First-principles data

| compound | space group | system | theory | result |
|---|---|---|---|---|
| GaRhSr | P4/nmm | biaxially strained by -1.5% in the (001) plane | HSE | electronic density of states near the Fermi level (within about 0.2 eV) 0.183 states/eV per atom; strain energy per atom 4.148 meV per atom; average in-plane normal stress (+ tensile, − compressive) -1.715 GPa |
| PdMg2Si2 | P4/mbm | - | mBEEF | electronic density of states near the Fermi level (within about 0.2 eV) 0.273 states/eV per atom |